Simulation summary

Calculations on C₁₁H₁₂FIN₄O₃ in No. 1 (at p = 1 GPa) with HSE06+D3(BJ) yield a conduction-band effective mass of 1.62 m0.
With PBEsol, we obtain for Mg₂Cd₂ZnS₅ in No. 44 a conduction-band effective mass of 0.19 m0.
With PBEsol, we obtain for Al5P2As3 in Imm2 (remark: doubtful) a conduction-band effective mass of 0.31 m0.
Calculations on CuZnGaSe3 in Cc with r2SCAN yield a conduction-band effective mass of 0.09 m0.
Calculations on W3CrO12 in Cm with PBEsol yield a conduction-band effective mass of 0.60 m0.
Calculations on W₂RuCo₂Si₄ in No. 156 with r2SCAN (remark: doubtful: the gap is so narrow that the bands may be inverted) yield a conduction-band effective mass of 0.97 m0.
Calculations on Mg2CdPbSeTe3 in Pm with r2SCAN yield a conduction-band effective mass of 0.27 m0.
Calculations on InSeBr in No. 186 with LDA (remark: doubtful) yield a conduction-band effective mass of 0.42 m0.
Measurements on unstrained Kr (solid, Fm-3m) find an electron mass of 0.5 m_e (from Wannier series of methyl iodide impurity, impurity absorption spectra). Calculations on Kr in No. 225 (under biaxial strain of +2% in the (111) plane) with mBEEF yield a conduction-band effective mass of 0.55 m0.
Calculations on YAgSe₂ in No. 12 with r2SCAN (remark: doubtful) yield a conduction-band effective mass of 0.83 m0.
With r2SCAN, we obtain for In₂Al₄As₅Bi in No. 156 (remark: doubtful: the gap is so narrow that the bands may be inverted) a conduction-band effective mass of 0.07 m0.
Calculations on Pb2HfZrO6 in Fm-3m with rSCAN yield a conduction-band effective mass of 0.29 m0.
Calculations on CsMg3CdP3 in Pmm2 with PBEsol yield a conduction-band effective mass of 0.34 m0.
With LDA, we obtain for Li₈SnPbO₈ in No. 38 a conduction-band effective mass of 0.54 m0.
With TASK, we obtain for Ga₃Al₂As₂Sb₃ in No. 119 a conduction-band effective mass of 0.10 m0.
Calculations on C₁₀H₁₁NTe in No. 2 with rVV10 yield a conduction-band effective mass of 2.38 m0.
With PBEsol, we obtain for Rb₄O₈ICl₃ in No. 44 (-1% [010] uniaxial strain) a conduction-band effective mass of 0.86 m0.
With PBEsol, we obtain for TlAg₂BiCl₆ in No. 148 a conduction-band effective mass of 0.60 m0.
With LDA, we obtain for Ga₃Al₅PAs₇ in No. 6 (at the lattice parameters of In₃Al₅PAs₇) a conduction-band effective mass of 0.05 m0.
Calculations on BaSrGe₂Se₄ in No. 10 (at the lattice parameters of BaSrSn₂Se₄) with HSE06 yield a conduction-band effective mass of 0.25 m0.
With PBEsol, we obtain for Mg₄ZnCdS₆ in No. 5 (remark: doubtful) a conduction-band effective mass of 0.32 m0.
With rev-vdW-DF2, we obtain for VNbO5 in P4/nmm (+1.5% uniaxial strain along [100]) (remark: doubtful) a conduction-band effective mass of 1.48 m0.
Calculations on Ba₂OTe in No. 129 (-3% (001) biaxial strain, out-of-plane dimension fixed) with PBEsol yield a conduction-band effective mass of 0.33 m0.
With HSE06+D3, we obtain for C₁₀H₉N₃ in No. 2 (remark: doubtful) a conduction-band effective mass of 5.64 m0.
Calculations on WPbO₄ in No. 198 with optB86b-vdW yield a conduction-band effective mass of 3.20 m0.
With HSE06, we obtain for RbKPb₂P₂ in No. 156 (at the lattice parameters of RbKPb₂As₂) a conduction-band effective mass of 0.34 m0.
With SCAN, we obtain for InGa₄P₂As₃ in No. 44 a conduction-band effective mass of 0.06 m0.
Calculations on ScAl₅B₂N₈ in No. 156 with r2SCAN yield a conduction-band effective mass of 0.87 m0.
With rSCAN, we obtain for GaAl₅P₄As₂ in No. 8 (remark: doubtful) a conduction-band effective mass of 0.42 m0.
Calculations on KScSe2 in P3m1 with PBEsol+U (remark: doubtful) yield a conduction-band effective mass of 0.96 m0.
With HSE06, we obtain for PbZn₃SSe₃ in No. 25 (+1% [010] uniaxial strain) a conduction-band effective mass of 0.28 m0.
Calculations on BaZrPbO₅ in No. 15 (under biaxial strain of +0.5% in the (100) plane) with PBEsol yield a conduction-band effective mass of 0.35 m0.